Task: estimate the DFT (r2SCAN) result for MnNi2Au in I4/mmm.
Answer: local magnetic moment on Mn 3.81 μ_B, local magnetic moment on Ni 0.52 μ_B and local magnetic moment on Au 0.06 μ_B

Task: estimate the DFT (r2SCAN) result for VFePt6 in P4/mmm.
Answer: local magnetic moment on V 1.49 μ_B and local magnetic moment on Fe 3.61 μ_B

Task: estimate the DFT (r2SCAN) result for Ba2NpO2(PO4)2 in C2/m.
Answer: local magnetic moment on Np 0.80 μ_B

Q: What does DFT (r2SCAN) give for AgCuF6 in P312?
A: The local magnetic moment on Ag is 0.83 μ_B, the local magnetic moment on Cu is -1.05 μ_B and the local magnetic moment on F is 0.03 μ_B.

Task: estimate the DFT (r2SCAN) result for KCrGeS3 in P21/m.
Answer: local magnetic moment on Cr 2.78 μ_B

Q: What does DFT (r2SCAN) give for V2CrMn in Fm-3m?
A: The local magnetic moment on V is -1.40 μ_B, the local magnetic moment on Cr is 1.72 μ_B and the local magnetic moment on Mn is 2.09 μ_B.

Task: estimate the r2SCAN+U result for Zn3Co2Fe12O24 in Imm2.
Answer: local magnetic moment on Co -2.75 μ_B

Q: What does DFT (r2SCAN) give for Cs2CdF5 in P4/mmm?
A: The local magnetic moment on Cd is 0.22 μ_B.

Q: What does DFT (r2SCAN) give for MoFe4Ni15 in P4/mmm?
A: The local magnetic moment on Mo is 0.31 μ_B.

Q: What does DFT (r2SCAN) give for Ac2UNpO8 in P-1?
A: The local magnetic moment on U is 0.88 μ_B and the local magnetic moment on Np is 1.83 μ_B.

Task: estimate the r2SCAN+rVV10 result for PaPuSe4 in P4/mmm.
Answer: local magnetic moment on Pa 0.15 μ_B, local magnetic moment on Pu 4.81 μ_B and local magnetic moment on Se -0.06 μ_B

Q: What does DFT (r2SCAN) give for Sc6IrSb2 in P-62m?
A: The local magnetic moment on Ir is 0.11 μ_B.

Task: estimate the r2SCAN+U+rVV10 result for CsAgMnCl6 in P312.
Answer: local magnetic moment on Ag -0.53 μ_B, local magnetic moment on Mn 4.29 μ_B and local magnetic moment on Cl -0.15 μ_B

Q: What does DFT (r2SCAN) give for Fe2Co in P21/m?
A: The local magnetic moment on Co is 2.03 μ_B.

Task: estimate the DFT (r2SCAN) result for Ba6Pd2P in Pnnm.
Answer: local magnetic moment on P 0.04 μ_B

Q: What does DFT (r2SCAN) give for Ti4FePt5 in P4/mmm?
A: The local magnetic moment on Fe is 3.02 μ_B.